DFT results

With HSE06-D3(BJ)//r2SCAN+rVV10, we obtain for the etch step (*Si)(*SiH)2SiF + F2(g) → (*Si)(*SiH)SiF2 + *SiHF (F2 breaking the Si-Si chain bond) on H-terminated Si(110) (one H per surface Si atom) (1.25 nm² surface cell) (remark: its k-points omit Γ, so the gap may be too wide; the molecule's second half may instead land elsewhere or escape) a computed energy gap Eg of the thin slab with its surface states after reaction, before product desorption of 2.49 eV.